DFT results

borazine adsorbed on hydroxylated α-Al2O3(0001), with 15.3 bridging OH per nm², molecular adsorbate, areal density 0.73 nm⁻²
functional: r²SCAN+rVV10
remark: not checked against measurements
adsorption energy E_ads (negative = exothermic): -0.55 eV

AlMe3 adsorbed on amorphous SiO2 with 4.1 OH per nm², molecular adsorbate, areal density 0.69 nm⁻²
functional: HSE06-D3//r²SCAN+rVV10
remark: the same calculation in r2SCAN+rVV10 missed its lab check; one small patch, and a learned potential made the glass; counts from the monomer, though the vapour can be largely dimers; the surface is metastable, as it has a lower form; at best metastable, as a reacted form is lower in r2SCAN+rVV10
adsorption energy E_ads (negative = exothermic): -1.10 eV

CH4 adsorbed on Si(110), with one H on each top Si atom, coverage 0.80 per nm², intact
functional: r²SCAN+rVV10
remark: not checked against measurements
adsorption energy E_ads (negative = exothermic): -0.10 eV